Relaxed structures from a DFT study of these cases:
- an O vacancy with added S near the interface of amorphous Al2O3 on amorphous InGa3Zn2O8
- an O vacancy near the interface of amorphous Al2O3 on amorphous InGa3Zn2O8

They can include metastable forms and reference structures, such as a clean host or a free molecule. Learned potentials proposed many of the starting structures, and made any amorphous part.

A periodic cell (Al52Ga30In10O157SZn20, charge +5, net moment 1 μB), relaxed in HSE06:
270
Lattice="11 0 0 0 11 0 0 0 25.3497" pbc="T T T"
O 7.931 9.376 0.197
Ga 8.315 3.885 0.301
O 5.515 7.062 0.301
O 0.325 9.886 0.322
In 2.53 3.843 0.473
Zn 7.629 0.32 0.663
Zn 3.694 0.623 0.713
Ga 5.541 5.186 0.909
Ga 9.626 9.068 0.946
Ga 3.414 7.245 1.007
O 8.941 5.455 1.093
O 5.944 3.198 1.194
O 3.696 5.394 1.186
O 1.533 7.69 1.222
In 10.981 6.163 1.26
O 3.073 2.248 1.67
O 8.987 2.817 1.659
Zn 10.917 2.846 1.743
O 0.428 0.982 1.813
O 3.321 10.087 1.778
Zn 1.487 9.645 1.939
O 6.298 0.329 2.101
O 9.025 10.533 2.117
O 0.776 4.455 2.311
O 9.857 7.747 2.326
Ga 6.051 2.047 2.594
O 6.031 5.514 2.711
Zn 8.28 6.355 2.735
O 4.005 7.761 2.703
O 7.203 7.998 2.815
Ga 10.324 0.33 3.147
Zn 8.619 3.6 3.342
Ga 5.654 7.257 3.333
Ga 2.828 1.948 3.433
In 7.294 9.972 3.353
Ga 3.898 9.881 3.479
O 0.368 9.768 3.607
O 4.655 2.504 3.81
Zn 4.785 4.535 3.802
O 0.964 6.712 3.862
O 7.237 2.339 3.988
Ga 1.284 4.82 4.033
Ga 10.694 8.018 3.954
O 2.869 0.317 4.181
Zn 2.822 7.116 4.207
O 9.963 1.746 4.292
O 8.645 5.205 4.307
O 5.482 9.756 4.377
O 1.751 2.935 4.495
O 3.136 5.198 4.61
O 8.54 10.571 4.924
O 3.045 8.855 4.972
O 5.287 7.188 5.133
Zn 1.632 10.192 5.098
Ga 8.29 1.411 5.248
Ga 5.488 2.408 5.503
O 5.877 4.219 5.566
O 9.944 7.872 5.6
Zn 10.654 2.903 5.734
O 0.5 4.659 5.746
Ga 4.72 8.808 5.934
O 6.643 1.183 6.242
In 7.755 4.929 6.207
Zn 4.769 5.801 6.298
In 2.428 3.762 6.39
O 8.751 2.796 6.506
O 4.01 2.336 6.641
Zn 10.641 6.194 6.561
In 8.906 9.336 6.583
O 0.552 10.138 6.655
O 4.532 10.398 6.993
O 6.892 8.983 7.139
O 0.885 2.424 7.291
Ga 6.336 10.731 7.385
Zn 1.422 0.577 7.515
O 9.094 5.662 7.544
O 1.136 6.962 7.517
O 3.578 4.986 7.609
O 6.253 5.936 7.625
O 4.134 7.958 7.638
Ga 0.717 8.665 7.785
O 8.517 0.05 7.895
Ga 4.33 1.716 8.322
In 7.843 2.072 8.377
Zn 2.804 6.625 8.453
O 9.92 8.801 8.516
Ga 3.756 9.653 8.562
In 6.035 7.707 8.734
O 2.94 0.626 8.779
O 5.973 0.995 8.768
Ga 5.311 4.705 8.785
Ga 0.119 2.557 8.965
O 6.976 3.852 8.979
O 1.981 9.225 8.969
Zn 8.665 4.894 9.243
O 0.045 0.67 9.3
O 4.328 3.169 9.489
Ga 9.444 10.607 9.507
O 9.463 2.987 9.561
O 5.253 9.479 9.681
O 1.266 3.714 9.816
O 4.658 6.187 9.766
Ga 9.386 7.717 9.986
Zn 1.615 10.9 10.109
O 7.568 7.487 10.211
O 8.126 0.643 10.426
O 9.895 6.023 10.416
Zn 6.17 0.011 10.546
Ga 2.882 3.222 10.541
O 2.025 6.691 10.579
O 9.714 9.291 10.971
In 0.612 5.182 11.199
O 2.568 9.91 11.342
Ga 3.911 6.113 11.424
In 9.136 2.072 11.549
Ga 2.074 8.235 11.58
O 2.581 1.782 11.663
O 7.946 4.025 11.888
O 2.98 4.531 11.886
Zn 7.144 6.919 11.949
O 10.675 0.546 12.053
O 5.345 0.519 12.229
O 10.828 3.138 12.312
O 5.593 5.882 12.292
Zn 3.565 0.012 12.486
O 3.483 7.544 12.598
Ga 10.477 9.793 12.577
Ga 1.084 1.454 12.742
O 0.626 8.302 12.819
S 8.345 4.683 13.163
O 7.996 1.728 13.333
Zn 3.3 3.074 13.253
O 0.313 5.461 13.31
O 5.159 3.136 13.359
Ga 6.14 1.462 13.593
Al 5.453 4.812 13.619
O 1.933 0.05 13.669
O 7.9 7.573 13.714
Al 0.172 3.786 13.966
O 1.604 2.691 14.088
Al 0.606 7.013 14.069
O 7.176 4.728 14.163
O 9.794 10.332 14.246
Al 3.674 7.578 14.331
Ga 6.796 8.904 14.31
O 6.621 10.639 14.471
Ga 9.082 1.081 14.642
O 4.314 5.706 14.764
O 2.118 6.768 14.941
O 5.42 7.826 14.855
O 10.151 2.63 15.053
O 10.336 7.588 15.103
O 3.342 9.211 15.111
Al 8.661 6.978 15.345
Al 2.124 10.522 15.314
O 5.69 1.725 15.476
O 3.337 3.614 15.695
Al 10.113 9.281 15.656
O 0.807 4.306 15.772
Al 2.521 5.242 15.79
Al 1.856 2.663 15.944
O 9.05 5.341 16.008
Al 5.372 6.336 16.094
O 8.438 8.736 16.081
Al 6.512 0.319 16.215
O 8.336 0.569 16.223
O 2.417 1.035 16.163
O 0.695 9.839 16.166
Al 4.863 3.013 16.412
Al 9.955 3.832 16.432
O 7.068 6.744 16.519
O 5.794 4.572 16.612
Al 4.2 9.133 16.686
O 5.872 9.709 16.785
O 8.287 3.17 16.947
Al 7.541 4.793 16.99
Al 7.075 8.461 17.129
O 4.327 7.395 17.157
O 3.052 10.117 17.527
O 2.619 5.402 17.56
Al 8.241 1.592 17.684
O 4.337 2.167 17.842
O 1.634 2.7 17.798
Al 1.264 9.639 17.909
Al 2.886 0.971 18.011
O 6.631 0.989 17.978
O 10.457 3.591 18.184
O 1.646 7.963 18.291
Al 1.322 4.457 18.426
Al 3.05 6.944 18.351
O 0.185 5.839 18.49
O 10.496 9.189 18.454
O 1.158 0.315 18.629
O 9.601 1.003 18.625
Al 0.164 1.927 18.675
O 7.932 5.177 18.658
O 7.128 8.371 18.795
Al 10.988 7.529 19.135
Al 5.334 1.547 19.234
Al 9.679 5.17 19.166
Al 7.604 6.806 19.459
Al 9.664 10.381 19.477
O 9.301 6.967 19.578
O 3.644 0.754 19.681
O 4.83 9.117 19.8
Al 6.494 9.704 19.94
O 3.64 6.694 19.966
O 6.216 2.902 20.181
O 1.935 4.353 20.163
O 6.134 6.253 20.217
O 0.684 1.947 20.341
O 8.181 10.164 20.297
O 6.038 0.424 20.473
Al 1.157 0.179 20.566
O 2.134 9.679 20.57
Al 3.824 10.245 20.736
Al 6.083 4.566 20.812
O 10.002 4.624 20.774
O 0.513 7.365 20.801
O 10.582 10.464 20.922
Al 3.041 5.476 21.034
Al 5.076 7.614 20.983
Al 1.472 3.061 21.357
O 4.418 4.474 21.503
O 6.604 8.645 21.458
Al 6.826 1.681 21.561
Al 0.281 5.778 21.744
Al 1.887 8.158 21.695
O 8.463 2.376 21.985
O 3.704 8.4 21.994
Al 7.913 9.677 22.013
O 7.334 4.863 22.086
Al 9.009 4.218 22.198
O 2.03 6.252 22.21
O 1.228 0.395 22.334
O 2.817 2.409 22.314
O 4.112 10.966 22.441
O 0.624 4.019 22.509
Al 10.822 10.248 22.715
O 7.199 0.142 22.791
O 5.788 2.42 22.84
Al 4.259 3.264 22.76
O 5.249 6.642 22.801
O 9.33 9.081 22.824
O 9.89 5.965 22.854
Al 2.684 0.785 23.109
O 0.971 8.86 23.12
Al 6.679 5.846 23.429
Al 5.542 10.853 23.517
Al 8.862 1.743 23.603
Al 9.395 7.462 23.599
Al 4.343 7.953 23.586
O 10.162 0.573 23.953
O 9.403 3.589 23.974
O 7.698 7.162 24
O 5.553 9.181 24.1
Al 0.16 3.953 24.169
O 4.181 3.49 24.479
O 2.245 0.513 24.747
O 2.988 7.96 24.672
Al 5.839 2.587 24.775
O 6.691 4.614 24.755
Al 1.166 8.377 24.845
O 5.225 0.88 24.896
O 7.648 1.957 24.88
O 1.011 5.171 25.05
O 10.397 7.684 25.026
Al 6.716 8.227 25.06
O 0.669 2.593 25.154
Al 0.56 0.743 25.317

A periodic cell (Al52Ga30In10O157SZn20, charge +4), relaxed in HSE06:
270
Lattice="11 0 0 0 11 0 0 0 25.3497" pbc="T T T"
O 7.928 9.372 0.198
Ga 8.312 3.89 0.31
O 5.511 7.063 0.314
O 0.321 9.884 0.325
In 2.52 3.839 0.481
Zn 7.632 0.316 0.669
Zn 3.688 0.616 0.717
Ga 5.533 5.184 0.917
Ga 3.407 7.246 1.013
Ga 9.622 9.06 0.952
O 8.939 5.458 1.104
O 5.933 3.192 1.197
O 3.688 5.394 1.18
O 1.526 7.688 1.223
In 10.98 6.16 1.27
O 3.069 2.242 1.672
O 8.979 2.82 1.665
O 0.419 0.975 1.815
Zn 10.909 2.838 1.756
O 3.321 10.075 1.774
Zn 1.484 9.645 1.943
O 6.297 0.32 2.102
O 9.023 10.528 2.116
O 0.78 4.446 2.31
O 9.856 7.743 2.333
Ga 6.05 2.039 2.596
O 6.024 5.511 2.715
O 3.998 7.756 2.708
Zn 8.279 6.344 2.762
O 7.203 7.99 2.819
Ga 10.32 0.319 3.156
Ga 5.65 7.256 3.337
Ga 2.835 1.945 3.438
Zn 8.621 3.588 3.363
In 7.294 9.965 3.362
Ga 3.896 9.863 3.479
O 0.37 9.762 3.609
O 4.659 2.496 3.813
Zn 4.797 4.529 3.826
O 0.966 6.704 3.85
O 7.238 2.323 3.986
Ga 1.288 4.81 4.038
Ga 10.697 8.011 3.962
O 2.869 0.306 4.169
Zn 2.822 7.107 4.229
O 9.963 1.749 4.281
O 8.63 5.191 4.329
O 5.481 9.736 4.374
O 1.755 2.929 4.495
O 3.135 5.19 4.609
O 8.565 10.559 4.914
O 3.046 8.85 4.977
O 5.267 7.179 5.13
Zn 1.638 10.193 5.106
Ga 8.293 1.395 5.249
Ga 5.495 2.393 5.51
O 5.878 4.207 5.574
O 9.933 7.856 5.596
Zn 10.649 2.894 5.746
O 0.499 4.652 5.746
Ga 4.722 8.798 5.952
O 6.642 1.146 6.222
In 7.75 4.908 6.255
Zn 4.766 5.801 6.311
In 2.425 3.75 6.402
O 8.755 2.771 6.498
O 4.014 2.328 6.639
Zn 10.643 6.185 6.581
In 8.912 9.325 6.594
O 0.548 10.129 6.648
O 4.528 10.392 6.993
O 6.891 8.972 7.134
O 0.894 2.403 7.279
Ga 6.333 10.715 7.396
Zn 1.419 0.551 7.541
O 1.167 6.969 7.475
O 3.576 4.981 7.611
O 9.108 5.644 7.565
O 6.251 5.956 7.615
O 4.14 7.955 7.656
Ga 0.724 8.66 7.788
O 8.535 0.031 7.897
Ga 4.344 1.716 8.322
In 7.869 2.046 8.389
Zn 2.806 6.621 8.477
O 9.933 8.785 8.508
Ga 3.76 9.653 8.575
O 2.955 0.63 8.783
O 5.984 0.992 8.761
Ga 5.323 4.701 8.776
In 6.051 7.699 8.773
O 6.989 3.848 8.868
Ga 0.138 2.551 8.962
O 1.976 9.248 8.967
O 0.071 0.661 9.294
Zn 8.683 4.871 9.284
O 9.481 2.978 9.523
O 4.354 3.166 9.489
Ga 9.461 10.613 9.525
O 5.279 9.493 9.668
O 1.297 3.717 9.775
O 4.678 6.174 9.767
Ga 9.391 7.707 9.979
Zn 1.644 10.933 10.148
O 7.588 7.438 10.223
O 8.134 0.66 10.411
O 9.955 6.024 10.381
Ga 2.898 3.214 10.532
O 2.05 6.714 10.529
Zn 6.184 0.022 10.558
O 9.713 9.29 10.962
In 0.665 5.187 11.174
O 2.642 9.906 11.321
Ga 3.959 6.11 11.442
O 2.567 1.773 11.634
In 9.094 2.12 11.57
Ga 2.09 8.245 11.552
O 7.975 3.926 11.776
O 2.965 4.543 11.852
O 10.663 0.547 12.038
Zn 7.343 6.707 11.983
O 5.346 0.546 12.224
O 10.867 3.122 12.274
O 5.598 5.9 12.312
Zn 3.561 0.051 12.495
O 3.457 7.526 12.6
Ga 10.469 9.802 12.575
Ga 1.061 1.491 12.72
O 0.641 8.32 12.791
S 8.356 4.839 12.981
O 7.986 1.671 13.348
Zn 3.28 3.152 13.277
O 0.384 5.47 13.271
O 5.138 3.154 13.372
Ga 6.134 1.498 13.594
Al 5.543 4.816 13.636
O 1.917 0.075 13.652
O 7.912 7.651 13.795
Al 0.112 3.811 13.924
Al 0.622 7.021 14.035
O 1.583 2.725 14.076
O 7.243 4.701 14.145
Ga 6.713 8.907 14.245
Al 3.654 7.57 14.329
O 9.809 10.332 14.257
O 6.564 10.632 14.474
Ga 9.085 1.077 14.649
O 4.311 5.7 14.764
O 5.374 7.84 14.863
O 2.111 6.78 14.953
O 10.154 2.626 15.052
O 10.354 7.585 15.064
O 3.323 9.225 15.102
Al 2.11 10.536 15.293
Al 8.67 7.004 15.371
O 5.676 1.731 15.483
Al 10.138 9.265 15.649
O 3.316 3.614 15.696
O 0.787 4.321 15.777
Al 2.515 5.247 15.785
Al 1.823 2.673 15.922
O 9.066 5.377 16.067
Al 5.363 6.346 16.086
Al 6.496 0.318 16.206
O 8.315 0.566 16.22
O 2.393 1.043 16.156
O 8.547 8.713 16.223
O 0.707 9.838 16.175
Al 4.851 3.026 16.403
Al 9.952 3.847 16.42
O 7.05 6.767 16.52
O 5.788 4.579 16.609
Al 4.201 9.136 16.667
O 5.879 9.706 16.793
O 8.288 3.174 16.942
Al 7.54 4.799 16.967
Al 7.102 8.477 17.137
O 4.314 7.401 17.157
O 3.067 10.128 17.533
O 2.614 5.402 17.559
Al 8.232 1.596 17.67
O 4.329 2.18 17.84
O 1.622 2.703 17.793
Al 1.276 9.645 17.915
Al 2.879 0.985 17.998
O 6.622 0.995 17.982
O 10.451 3.602 18.185
Al 3.048 6.944 18.345
O 1.65 7.968 18.302
Al 1.314 4.46 18.416
O 0.191 5.846 18.513
O 10.522 9.203 18.494
O 1.159 0.324 18.634
O 9.593 1.009 18.621
Al 0.156 1.935 18.67
O 7.911 5.168 18.657
O 7.096 8.368 18.808
Al 9.669 5.172 19.15
Al 10.983 7.537 19.14
Al 5.33 1.555 19.225
Al 7.589 6.798 19.438
Al 9.658 10.39 19.48
O 9.287 6.97 19.557
O 3.637 0.773 19.681
O 4.815 9.125 19.814
Al 6.482 9.705 19.941
O 3.636 6.694 19.964
O 6.209 2.906 20.188
O 1.932 4.348 20.161
O 6.131 6.261 20.232
O 0.669 1.954 20.342
O 8.172 10.163 20.295
O 6.027 0.428 20.475
Al 1.143 0.188 20.567
O 2.128 9.691 20.583
Al 3.817 10.27 20.727
Al 6.08 4.572 20.813
O 9.986 4.637 20.77
O 0.492 7.38 20.814
O 10.564 10.487 20.935
Al 3.033 5.475 21.027
Al 5.064 7.622 20.983
Al 1.464 3.064 21.355
O 4.413 4.478 21.505
O 6.585 8.661 21.474
Al 6.816 1.686 21.559
Al 0.265 5.782 21.735
Al 1.878 8.163 21.697
O 8.457 2.377 21.989
O 3.691 8.385 22.004
Al 7.907 9.681 22.011
O 7.328 4.859 22.095
Al 9.005 4.218 22.198
O 2.014 6.245 22.202
O 1.219 0.405 22.339
O 2.809 2.415 22.319
O 4.104 10.966 22.442
O 0.601 4.014 22.506
Al 10.814 10.253 22.719
O 7.194 0.146 22.794
O 5.781 2.422 22.845
Al 4.253 3.269 22.762
O 5.245 6.637 22.819
O 9.321 9.082 22.827
O 9.882 5.966 22.858
Al 2.677 0.788 23.112
O 0.965 8.867 23.125
Al 6.676 5.843 23.436
Al 5.536 10.85 23.517
Al 8.85 1.742 23.606
Al 9.389 7.464 23.602
Al 4.336 7.949 23.591
O 10.153 0.574 23.959
O 9.393 3.589 23.98
O 7.693 7.16 24.006
O 5.544 9.18 24.108
Al 0.151 3.951 24.17
O 4.174 3.489 24.483
O 2.238 0.514 24.749
O 2.981 7.958 24.676
Al 5.83 2.583 24.78
O 6.688 4.615 24.766
Al 1.159 8.377 24.849
O 5.215 0.877 24.895
O 7.639 1.952 24.886
O 10.391 7.682 25.028
O 1.003 5.169 25.051
Al 6.709 8.225 25.065
O 0.662 2.592 25.158
Al 0.553 0.741 25.321

A periodic cell (Al52Ga30In10O158Zn20), relaxed in r2SCAN:
270
Lattice="11 0 0 0 11 0 0 0 25.3497" pbc="T T T"
O 7.966 9.409 0.168
Ga 8.358 3.87 0.252
O 0.352 9.908 0.298
O 5.522 7.093 0.353
In 2.534 3.859 0.457
Zn 7.74 0.39 0.706
Zn 3.709 0.615 0.716
Ga 5.551 5.199 0.902
Ga 9.654 9.081 0.929
Ga 3.438 7.275 1.009
O 8.979 5.446 1.051
O 5.906 3.215 1.177
O 3.698 5.413 1.182
O 1.554 7.722 1.225
In 0.027 6.165 1.283
O 3.075 2.237 1.641
O 9.033 2.778 1.603
O 3.346 10.037 1.712
O 0.451 0.951 1.849
Zn 10.955 2.819 1.772
Zn 1.483 9.713 1.96
O 6.328 0.314 2.057
O 9.075 10.562 2.091
O 0.862 4.418 2.274
O 9.871 7.761 2.301
Ga 6.065 2.037 2.567
O 6.036 5.497 2.709
Zn 8.291 6.322 2.699
O 4.008 7.745 2.728
O 7.22 7.981 2.715
Ga 10.322 0.323 3.252
Zn 8.74 3.522 3.335
Ga 5.686 7.251 3.332
In 7.345 9.957 3.347
Ga 2.831 1.894 3.409
Ga 3.903 9.785 3.439
O 0.41 9.758 3.643
O 4.654 2.427 3.781
Zn 4.796 4.484 3.797
O 0.946 6.655 3.798
O 7.285 2.331 3.913
Ga 10.704 8.007 3.944
Ga 1.309 4.747 4.04
O 2.865 0.234 4.122
O 8.666 5.171 4.235
Zn 2.788 7.085 4.218
O 9.965 1.853 4.293
O 5.515 9.637 4.289
O 1.797 2.901 4.485
O 3.152 5.194 4.619
O 8.722 10.588 4.836
O 3.097 8.793 4.99
O 5.383 7.097 5.137
Ga 8.251 1.394 5.242
Zn 1.699 10.143 5.193
Ga 5.427 2.291 5.512
O 5.799 4.114 5.528
O 9.889 7.818 5.541
O 0.494 4.625 5.742
Zn 10.522 2.942 5.891
Ga 4.834 8.73 5.921
O 6.581 0.971 6.053
In 7.689 4.892 6.111
Zn 4.658 5.749 6.272
O 8.613 2.77 6.535
In 2.375 3.674 6.466
Zn 10.657 6.217 6.515
In 9.023 9.361 6.615
O 3.962 2.247 6.654
O 0.562 10.003 6.713
O 4.569 10.287 6.942
O 6.934 8.911 6.988
O 0.838 2.367 7.326
O 9.096 5.599 7.396
Ga 6.382 10.654 7.427
O 6.201 5.76 7.544
O 1.171 6.94 7.471
Zn 1.336 0.504 7.58
O 3.542 4.947 7.675
O 4.156 7.808 7.657
O 8.515 0.02 7.935
Ga 0.728 8.598 7.976
Ga 4.316 1.593 8.333
In 7.836 2.099 8.532
Ga 3.786 9.532 8.521
Zn 2.733 6.552 8.578
In 6.154 7.585 8.623
O 9.94 8.804 8.603
O 2.978 0.411 8.705
O 6.001 0.984 8.717
Ga 5.229 4.577 8.738
Ga 0.218 2.512 9.096
Zn 8.958 4.967 9.157
O 2.05 9.039 9.178
O 6.986 3.939 9.28
O 0.152 0.604 9.354
O 5.439 9.431 9.449
O 4.307 3.044 9.493
O 9.538 3.044 9.533
Ga 9.501 10.645 9.616
O 1.388 3.762 9.784
O 4.959 5.975 9.977
O 7.652 7.118 10.019
Ga 9.37 7.76 10.15
O 10.197 6.143 10.191
Zn 1.82 10.922 10.267
O 8.112 0.755 10.415
O 2.278 6.529 10.614
Zn 6.535 10.564 10.585
Ga 2.913 3.125 10.651
Zn 6.891 5.403 10.775
O 9.666 9.359 11.088
In 0.644 5.159 11.223
O 2.317 1.556 11.367
O 2.811 9.851 11.486
In 9.015 2.333 11.625
Ga 2.246 8.15 11.569
Ga 4.111 5.921 11.668
O 8.293 4.356 11.752
O 10.417 0.722 12.059
O 3.218 4.297 12.058
O 10.904 3.231 12.247
O 5.878 9.903 12.29
O 5.799 5.607 12.434
Zn 4.116 10.78 12.386
Ga 0.989 1.504 12.645
O 3.568 7.4 12.704
O 0.683 8.268 12.68
Ga 10.652 9.957 12.676
O 4.64 1.559 12.948
O 8.434 4.815 13.154
O 0.413 5.481 13.305
O 7.916 1.768 13.377
Zn 3.563 3.062 13.547
Al 7.081 5.92 13.501
O 1.24 10.873 13.607
O 7.749 7.588 13.696
Ga 6.204 1.279 13.795
Ga 6.494 9.005 13.792
Al 0.198 3.819 13.927
O 1.621 2.655 14.015
Al 0.555 7.07 13.999
O 9.62 10.326 14.253
Al 3.622 7.559 14.466
Ga 9.082 1.109 14.638
O 6.55 10.666 14.661
O 10.2 7.603 14.939
O 10.123 2.704 15.022
O 1.953 6.911 15.024
O 5.392 8.023 14.998
O 3.232 9.328 15.017
O 4.113 5.892 15.057
Al 1.879 10.497 15.184
O 7.039 5.757 15.251
Al 8.572 6.949 15.385
O 5.778 1.922 15.557
O 3.362 3.567 15.581
Al 9.949 9.245 15.616
O 0.83 4.312 15.737
Al 2.543 5.346 15.757
Al 1.823 2.663 15.864
O 2.285 0.985 16.062
Al 5.432 6.351 16.148
O 8.386 8.601 16.211
O 0.545 9.788 16.173
Al 6.484 0.419 16.324
O 8.333 0.637 16.268
Al 9.911 3.912 16.42
Al 4.841 3.107 16.498
O 9.149 5.536 16.456
Al 4.149 9.22 16.584
O 8.233 3.252 16.884
O 5.742 9.904 16.947
O 5.636 4.594 16.967
Al 7.428 4.867 17.042
O 4.213 7.538 17.152
Al 6.952 8.649 17.197
O 6.78 6.867 17.358
O 2.608 5.403 17.549
O 2.97 10.109 17.539
Al 8.246 1.705 17.694
O 1.617 2.696 17.747
O 4.26 2.091 17.804
Al 1.173 9.636 17.885
Al 2.82 0.922 17.954
O 6.642 1.113 18.057
O 10.409 3.576 18.163
Al 2.996 7.001 18.289
O 1.537 7.956 18.278
Al 1.356 4.449 18.417
O 10.447 9.235 18.544
O 1.107 0.332 18.605
O 0.231 5.782 18.65
O 9.559 1.052 18.673
Al 0.139 1.945 18.651
O 7.743 4.971 18.901
O 7.311 8.761 18.869
Al 9.6 5.145 19.117
Al 7.471 6.924 19.082
Al 10.91 7.521 19.107
Al 5.268 1.59 19.234
O 9.198 6.929 19.27
Al 9.6 10.425 19.537
O 3.559 0.776 19.706
O 4.874 9.208 19.842
O 3.605 6.793 19.919
Al 6.529 9.853 20.039
O 6.174 2.959 20.134
O 2.039 4.307 20.128
O 6.164 6.489 20.183
O 0.69 1.986 20.319
Al 1.181 0.215 20.529
O 5.975 0.529 20.54
Al 6.289 4.722 20.512
O 8.184 10.413 20.515
O 2.119 9.679 20.55
O 9.987 4.672 20.761
O 0.364 7.436 20.824
Al 3.8 10.269 20.752
Al 3.1 5.503 20.943
O 10.612 10.511 20.936
Al 5.085 7.723 20.966
Al 1.52 3.075 21.334
O 4.542 4.584 21.391
Al 6.799 1.832 21.483
Al 1.853 8.165 21.64
O 6.551 8.83 21.595
Al 0.249 5.796 21.687
O 8.451 2.407 21.939
O 7.352 4.915 22.004
O 3.684 8.438 21.992
O 2.016 6.27 22.087
Al 7.933 9.749 22.133
Al 9.005 4.231 22.18
O 1.289 0.45 22.311
O 2.897 2.477 22.286
O 0.643 4.025 22.48
O 4.135 10.985 22.461
Al 4.333 3.399 22.673
Al 10.867 10.28 22.701
O 5.814 2.477 22.831
O 5.259 6.703 22.823
O 9.905 5.971 22.867
O 9.37 9.091 22.85
O 7.291 0.227 22.955
Al 2.735 0.863 23.11
O 1.008 8.892 23.11
Al 6.69 5.863 23.366
Al 8.74 1.629 23.533
Al 5.568 10.894 23.542
Al 9.407 7.466 23.607
Al 4.348 8.014 23.573
O 10.158 0.585 23.925
O 9.398 3.595 23.93
O 7.699 7.178 24.006
Al 0.151 3.959 24.139
O 5.544 9.229 24.168
O 4.194 3.594 24.415
O 2.252 0.555 24.737
O 6.7 4.636 24.719
O 2.997 7.957 24.657
Al 5.824 2.65 24.753
Al 1.188 8.395 24.838
O 5.18 0.958 24.87
O 7.637 2.008 24.887
O 1.013 5.189 25.014
O 10.429 7.689 25.02
O 0.661 2.604 25.15
Al 6.727 8.246 25.093
Al 0.563 0.763 25.317
